DFT results

[r²SCAN+rVV10] a-Ta0.55Al0.45Ox (remark: a learned potential made the glass): harmonic heat capacity at 100 K = 0.141 J/g·K, harmonic heat capacity at 150 K = 0.218 J/g·K, harmonic heat capacity at 200 K = 0.281 J/g·K, harmonic heat capacity at 250 K = 0.330 J/g·K, harmonic heat capacity at 300 K = 0.369 J/g·K, harmonic heat capacity at 400 K = 0.420 J/g·K
[r²SCAN+rVV10] amorphous Ta64Mg36 oxide (remark: a learned potential made the glass): harmonic heat capacity at 500 K = 0.416 J/g·K, harmonic heat capacity at 600 K = 0.432 J/g·K
[r²SCAN+rVV10] amorphous As39S40Se21 (remark: a learned potential made the glass): harmonic heat capacity at 100 K = 0.257 J/g·K, harmonic heat capacity at 150 K = 0.322 J/g·K, harmonic heat capacity at 200 K = 0.358 J/g·K, harmonic heat capacity at 250 K = 0.379 J/g·K, harmonic heat capacity at 300 K = 0.391 J/g·K, harmonic heat capacity at 400 K = 0.405 J/g·K
[r²SCAN+rVV10] a-Ge–As–Te–Se (19 at.% Ge, 27 at.% As, 40 at.% Te and 14 at.% Se) (remark: a learned potential made the glass): harmonic heat capacity at 100 K = 0.192 J/g·K, harmonic heat capacity at 150 K = 0.223 J/g·K, harmonic heat capacity at 200 K = 0.237 J/g·K, harmonic heat capacity at 250 K = 0.244 J/g·K, harmonic heat capacity at 300 K = 0.249 J/g·K, harmonic heat capacity at 400 K = 0.253 J/g·K
[r²SCAN+rVV10] a-SiGaOx (Si:Ga = 76:24) (remark: a learned potential made the glass): harmonic heat capacity at 500 K = 0.845 J/g·K, harmonic heat capacity at 600 K = 0.897 J/g·K
[r²SCAN+rVV10] a-Sb–Te–Se (5 at.% Sb, 23 at.% Te and 72 at.% Se) (remark: a learned potential made the glass): harmonic heat capacity at 500 K = 0.267 J/g·K, harmonic heat capacity at 600 K = 0.268 J/g·K
[r²SCAN+rVV10] amorphous Zr59Y21Ti20 oxide (remark: a learned potential made the glass): harmonic heat capacity at 100 K = 0.187 J/g·K, harmonic heat capacity at 150 K = 0.296 J/g·K, harmonic heat capacity at 200 K = 0.381 J/g·K, harmonic heat capacity at 250 K = 0.443 J/g·K, harmonic heat capacity at 300 K = 0.488 J/g·K, harmonic heat capacity at 400 K = 0.544 J/g·K
[r²SCAN+rVV10] amorphous silicon boron oxynitride (Si0.66B0.34O1.495N0.223) (remark: a learned potential made the glass; the cells have voids): harmonic heat capacity at 100 K = 0.259 J/g·K, harmonic heat capacity at 150 K = 0.412 J/g·K, harmonic heat capacity at 200 K = 0.546 J/g·K, harmonic heat capacity at 250 K = 0.663 J/g·K, harmonic heat capacity at 300 K = 0.763 J/g·K, harmonic heat capacity at 400 K = 0.922 J/g·K
[r²SCAN+rVV10] a-Ta0.7Hf0.22Nb0.08Ox (remark: a learned potential made the glass): harmonic heat capacity at 100 K = 0.130 J/g·K, harmonic heat capacity at 150 K = 0.189 J/g·K, harmonic heat capacity at 200 K = 0.235 J/g·K, harmonic heat capacity at 250 K = 0.270 J/g·K, harmonic heat capacity at 300 K = 0.296 J/g·K, harmonic heat capacity at 400 K = 0.331 J/g·K
[r²SCAN+rVV10] amorphous Si49Al34Ca17 oxide (remark: a learned potential made the glass): harmonic heat capacity at 100 K = 0.270 J/g·K, harmonic heat capacity at 150 K = 0.426 J/g·K, harmonic heat capacity at 200 K = 0.555 J/g·K, harmonic heat capacity at 250 K = 0.660 J/g·K, harmonic heat capacity at 300 K = 0.747 J/g·K, harmonic heat capacity at 400 K = 0.874 J/g·K
[DFT (r2SCAN)] a-Co–Ni–B (38 at.% Co, 32 at.% Ni and 30 at.% B) (remark: a learned potential made the glass): harmonic heat capacity at 500 K = 0.521 J/g·K, harmonic heat capacity at 600 K = 0.533 J/g·K
[DFT (r2SCAN)] amorphous Zr62Nb22P10Si6 (remark: a learned potential made the glass): harmonic heat capacity at 500 K = 0.298 J/g·K, harmonic heat capacity at 600 K = 0.300 J/g·K
[r²SCAN+rVV10] amorphous silicon-nitrogen (76 at.% Si and 24 at.% N, mass density 2.488 g cm⁻³) (remark: a learned potential made the glass): harmonic heat capacity at 100 K = 0.251 J/g·K, harmonic heat capacity at 150 K = 0.417 J/g·K, harmonic heat capacity at 200 K = 0.549 J/g·K, harmonic heat capacity at 250 K = 0.648 J/g·K, harmonic heat capacity at 300 K = 0.722 J/g·K, harmonic heat capacity at 400 K = 0.819 J/g·K
[r²SCAN+rVV10] a-Si3N4-AlN (37.5 mol% AlN, balance Si3N4) (remark: a learned potential made the glass): harmonic heat capacity at 500 K = 0.959 J/g·K, harmonic heat capacity at 600 K = 1.03 J/g·K
[DFT (r2SCAN)] a-Ni–Hf–Ta (60 at.% Ni, 31 at.% Hf and 9 at.% Ta) (remark: a learned potential made the glass; some cells are partly ordered): harmonic heat capacity at 500 K = 0.229 J/g·K, harmonic heat capacity at 600 K = 0.230 J/g·K
[r²SCAN+rVV10] a-In–Sb–Se–S (9 at.% In, 27 at.% Sb, 54 at.% Se and 10 at.% S) (remark: a learned potential made the glass): harmonic heat capacity at 100 K = 0.207 J/g·K, harmonic heat capacity at 150 K = 0.240 J/g·K, harmonic heat capacity at 200 K = 0.256 J/g·K, harmonic heat capacity at 250 K = 0.264 J/g·K, harmonic heat capacity at 300 K = 0.269 J/g·K, harmonic heat capacity at 400 K = 0.273 J/g·K
[r²SCAN+rVV10] amorphous Hf95Zr5 oxide (remark: a learned potential made the glass): harmonic heat capacity at 100 K = 0.116 J/g·K, harmonic heat capacity at 150 K = 0.172 J/g·K, harmonic heat capacity at 200 K = 0.217 J/g·K, harmonic heat capacity at 250 K = 0.250 J/g·K, harmonic heat capacity at 300 K = 0.275 J/g·K, harmonic heat capacity at 400 K = 0.306 J/g·K
[r²SCAN+rVV10] amorphous Nb53La47 oxide (remark: a learned potential made the glass): harmonic heat capacity at 100 K = 0.184 J/g·K, harmonic heat capacity at 150 K = 0.264 J/g·K, harmonic heat capacity at 200 K = 0.324 J/g·K, harmonic heat capacity at 250 K = 0.367 J/g·K, harmonic heat capacity at 300 K = 0.399 J/g·K, harmonic heat capacity at 400 K = 0.440 J/g·K
[DFT (r2SCAN)] a-Co–Fe–Hf (54 at.% Co, 31 at.% Fe and 15 at.% Hf) (remark: a learned potential made the glass; some cells are partly ordered): harmonic heat capacity at 100 K = 0.192 J/g·K, harmonic heat capacity at 150 K = 0.252 J/g·K, harmonic heat capacity at 200 K = 0.281 J/g·K, harmonic heat capacity at 250 K = 0.296 J/g·K, harmonic heat capacity at 300 K = 0.306 J/g·K, harmonic heat capacity at 400 K = 0.315 J/g·K
[DFT (r2SCAN)] a-Fe–Ni–Zr (69 at.% Fe, 21 at.% Ni and 10 at.% Zr) (remark: a learned potential made the glass): harmonic heat capacity at 100 K = 0.238 J/g·K, harmonic heat capacity at 150 K = 0.315 J/g·K, harmonic heat capacity at 200 K = 0.353 J/g·K, harmonic heat capacity at 250 K = 0.374 J/g·K, harmonic heat capacity at 300 K = 0.386 J/g·K, harmonic heat capacity at 400 K = 0.398 J/g·K
[r²SCAN+rVV10] a-SiCNH (atomic ratio Si:C:N:H = 47:30:17:6, mass density 2.497 g cm⁻³) (remark: a learned potential made the glass): harmonic heat capacity at 100 K = 0.179 J/g·K, harmonic heat capacity at 150 K = 0.352 J/g·K, harmonic heat capacity at 200 K = 0.514 J/g·K, harmonic heat capacity at 250 K = 0.652 J/g·K, harmonic heat capacity at 300 K = 0.765 J/g·K, harmonic heat capacity at 400 K = 0.926 J/g·K
[r²SCAN+rVV10] amorphous Ge34Te35Se31 (remark: a learned potential made the glass): harmonic heat capacity at 500 K = 0.262 J/g·K, harmonic heat capacity at 600 K = 0.263 J/g·K
[DFT (r2SCAN)] a-Ti–Al–W–Ta (39 at.% Ti, 30 at.% Al, 25 at.% W and 6 at.% Ta) (remark: a learned potential made the glass; some cells are partly ordered): harmonic heat capacity at 100 K = 0.161 J/g·K, harmonic heat capacity at 150 K = 0.215 J/g·K, harmonic heat capacity at 200 K = 0.245 J/g·K, harmonic heat capacity at 250 K = 0.262 J/g·K, harmonic heat capacity at 300 K = 0.272 J/g·K, harmonic heat capacity at 400 K = 0.283 J/g·K
[DFT (r2SCAN)] a-W–B (74 at.% W and 26 at.% B) (remark: a learned potential made the glass): harmonic heat capacity at 500 K = 0.169 J/g·K, harmonic heat capacity at 600 K = 0.172 J/g·K
[r²SCAN+rVV10] amorphous Ge21S79 (remark: a learned potential made the glass): harmonic heat capacity at 100 K = 0.307 J/g·K, harmonic heat capacity at 150 K = 0.405 J/g·K, harmonic heat capacity at 200 K = 0.469 J/g·K, harmonic heat capacity at 250 K = 0.511 J/g·K, harmonic heat capacity at 300 K = 0.538 J/g·K, harmonic heat capacity at 400 K = 0.568 J/g·K
[DFT (r2SCAN)] a-Co–Zr–Fe–B (82 at.% Co, 7 at.% Zr, 5 at.% Fe and 6 at.% B) (remark: a learned potential made the glass; some cells are partly ordered): harmonic heat capacity at 100 K = 0.231 J/g·K, harmonic heat capacity at 150 K = 0.310 J/g·K, harmonic heat capacity at 200 K = 0.352 J/g·K, harmonic heat capacity at 250 K = 0.376 J/g·K, harmonic heat capacity at 300 K = 0.390 J/g·K, harmonic heat capacity at 400 K = 0.406 J/g·K
[r²SCAN+rVV10] a-As–Sb–Se (15 at.% As, 19 at.% Sb and 66 at.% Se) (remark: a learned potential made the glass): harmonic heat capacity at 500 K = 0.284 J/g·K, harmonic heat capacity at 600 K = 0.285 J/g·K
[DFT (r2SCAN)] a-Co–B–P (62 at.% Co, 14 at.% B and 24 at.% P) (remark: a learned potential made the glass): harmonic heat capacity at 100 K = 0.219 J/g·K, harmonic heat capacity at 150 K = 0.325 J/g·K, harmonic heat capacity at 200 K = 0.392 J/g·K, harmonic heat capacity at 250 K = 0.435 J/g·K, harmonic heat capacity at 300 K = 0.463 J/g·K, harmonic heat capacity at 400 K = 0.496 J/g·K
[r²SCAN+rVV10] a-Zn0.73Si0.27Ox (remark: a learned potential made the glass): harmonic heat capacity at 500 K = 0.651 J/g·K, harmonic heat capacity at 600 K = 0.676 J/g·K
[r²SCAN+rVV10] a-HfAlTiOx (Hf:Al:Ti = 77:12:11) (remark: a learned potential made the glass): harmonic heat capacity at 100 K = 0.124 J/g·K, harmonic heat capacity at 150 K = 0.188 J/g·K, harmonic heat capacity at 200 K = 0.239 J/g·K, harmonic heat capacity at 250 K = 0.278 J/g·K, harmonic heat capacity at 300 K = 0.307 J/g·K, harmonic heat capacity at 400 K = 0.345 J/g·K
[r²SCAN+rVV10] amorphous Ta67Ga19Ba14 oxide (remark: a learned potential made the glass): harmonic heat capacity at 100 K = 0.141 J/g·K, harmonic heat capacity at 150 K = 0.201 J/g·K, harmonic heat capacity at 200 K = 0.247 J/g·K, harmonic heat capacity at 250 K = 0.282 J/g·K, harmonic heat capacity at 300 K = 0.309 J/g·K, harmonic heat capacity at 400 K = 0.344 J/g·K
[DFT (r2SCAN)] a-Fe–Hf–B (59 at.% Fe, 9 at.% Hf and 32 at.% B) (remark: a learned potential made the glass): harmonic heat capacity at 100 K = 0.189 J/g·K, harmonic heat capacity at 150 K = 0.273 J/g·K, harmonic heat capacity at 200 K = 0.328 J/g·K, harmonic heat capacity at 250 K = 0.365 J/g·K, harmonic heat capacity at 300 K = 0.391 J/g·K, harmonic heat capacity at 400 K = 0.422 J/g·K